Computed values

r2SCAN gives La replacing Sr (La_Sr) in SrCuBi [P4/nmm, No. 129] (1 in 8) a near-Fermi-level density of states (DOS, window half-width ≈ 0.4 eV) of 0.187 states/eV per atom.
LDA predicts that K2TiSnO6 [P4mm, No. 99] has a near-Fermi-level density of states (DOS, window half-width ≈ 0.4 eV) of 0.926 states/eV per atom and a largest local spin magnetic moment μ_spin of 0.000 μ_B.
PBEsol predicts that MnFe3Ni6 [P2_1/m, No. 11] has a near-Fermi-level density of states (DOS, window half-width ≈ 0.4 eV) of 0.925 states/eV per atom, a spin polarization near the Fermi level of -21.17 % and a largest local spin magnetic moment μ_spin of 3.120 μ_B.
HSE06 predicts that Fe substituting for Ni (6-fold site) in HfNiAl [P-62m] (1 in 9) has a near-Fermi-level density of states (DOS, window half-width ≈ 0.4 eV) of 0.328 states/eV per atom.
v2-sregTM gives Ti replacing Zr (Ti_Zr) in Heusler ZrCo2Al (1 in 8) a near-Fermi-level density of states (DOS, window half-width ≈ 0.4 eV) of 0.405 states/eV per atom, a spin polarization near the Fermi level of 83.51 %, a net spin magnetic moment per cell of 8.004 μ_B and a largest local spin magnetic moment μ_spin of 0.683 μ_B.
HSE03 predicts that Bi substituting for Zr in ZrTiTe4 [P2/m] (1 in 4) has a near-Fermi-level density of states (DOS, window half-width ≈ 0.4 eV) of 0.214 states/eV per atom.
r²SCAN+rVV10 gives Mn replacing Cu (Mn_Cu) in Cu3Sn [P6_3/mmc, No. 194] (5.56% Mn) a near-Fermi-level density of states (DOS, window half-width ≈ 0.4 eV) of 0.281 states/eV per atom, a spin polarization near the Fermi level of -3.92 %, a net spin magnetic moment per cell of 3.946 μ_B and a largest local spin magnetic moment μ_spin of 3.913 μ_B.
vdW-DF gives YAgIn5 [P4/mmm] a near-Fermi-level density of states (DOS, window half-width ≈ 0.4 eV) of 0.422 states/eV per atom.
PBEsol gives a neutral Cu-on-Pd antisite (site 3 of 3) in Pd5CuGa6 [C2/m] (36-atom cell) (remark: doubtful: the average over energy may be far from the value at the Fermi level itself, and can even change the other way) a near-Fermi-level density of states (DOS, window half-width ≈ 0.4 eV) of 0.291 states/eV per atom.
HISS gives a neutral Sc monovacancy (V_Sc) in Sc3PtGa5 [P-62m, No. 189] (27-atom cell) a near-Fermi-level density of states (DOS, window half-width ≈ 0.4 eV) of 0.239 states/eV per atom.
PBEsol predicts that FeIr3 [Pm-3m, No. 221] has a near-Fermi-level density of states (DOS, window half-width ≈ 0.4 eV) of 1.119 states/eV per atom and a largest local spin magnetic moment μ_spin of 0.000 μ_B.
PBEsol predicts that a neutral Zn interstitial in La2Ru2Zn [C2/m] (30-atom cell) has a near-Fermi-level density of states (DOS, window half-width ≈ 0.4 eV) of 0.691 states/eV per atom.
r²SCAN+rVV10 gives Mo2Ru3Si3Ge2 [P2/m, No. 10] a near-Fermi-level density of states (DOS, window half-width ≈ 0.4 eV) of 0.591 states/eV per atom.
PBEsol gives Mn replacing Ti (Mn_Ti) in Ti2In [I4/mmm, No. 139] (1 in 18) a near-Fermi-level density of states (DOS, window half-width ≈ 0.4 eV) of 0.987 states/eV per atom.
r2SCAN gives In replacing Mg (In_Mg) (next to 6 Mg and 8 Y) in Mg3Y4Ga [P4/mmm, No. 123] (1 in 12) a near-Fermi-level density of states (DOS, window half-width ≈ 0.4 eV) of 0.777 states/eV per atom.
optB88-vdW predicts that Hf3N [P6_322, No. 182] has a near-Fermi-level density of states (DOS, window half-width ≈ 0.4 eV) of 0.564 states/eV per atom.
OFR2 predicts that Hf3Au4 [I4/mmm] has a near-Fermi-level density of states (DOS, window half-width ≈ 0.4 eV) of 0.429 states/eV per atom.
PBEsol predicts that TaNb4Mo5 [P4/mmm, No. 123] has a near-Fermi-level density of states (DOS, window half-width ≈ 0.4 eV) of 0.701 states/eV per atom.
PBEsol gives a neutral Sn vacancy in Cr2Ni9Sn [P4/mmm] (48-atom cell) a near-Fermi-level density of states (DOS, window half-width ≈ 0.4 eV) of 1.214 states/eV per atom, a spin polarization near the Fermi level of 47.36 %, a net spin magnetic moment per cell of 13.22 μ_B and a largest local spin magnetic moment μ_spin of 1.874 μ_B.
vdW-DF-cx predicts that a neutral Al-on-Cu antisite (Al_Cu) in ScCu2Al [Fm-3m, No. 225] (32-atom cell) has a near-Fermi-level density of states (DOS, window half-width ≈ 0.4 eV) of 0.330 states/eV per atom.
r2SCAN gives Ga replacing Zn (Ga_Zn) (next to 4 Al, 4 Hf and 4 Zn) in Hf2Zn3Al3 [Pmmm, No. 47] (1 in 12) a near-Fermi-level density of states (DOS, window half-width ≈ 0.4 eV) of 0.262 states/eV per atom.
HSE06 gives Re replacing W (Re_W) (site 2 of 3) in W7Mo5 [Cmmm, No. 65] (1 in 14) a near-Fermi-level density of states (DOS, window half-width ≈ 0.4 eV) of 0.423 states/eV per atom.
r2SCAN gives ZrNiInSe3 [Cmcm, No. 63] a near-Fermi-level density of states (DOS, window half-width ≈ 0.4 eV) of 0.545 states/eV per atom.
PBEsol predicts that Rb2CoS2 [Ibam, No. 72] (remark: not the ground state) has a near-Fermi-level density of states (DOS, window half-width ≈ 0.4 eV) of 0.598 states/eV per atom, a spin polarization near the Fermi level of -74.13 % and a largest local spin magnetic moment μ_spin of 2.173 μ_B.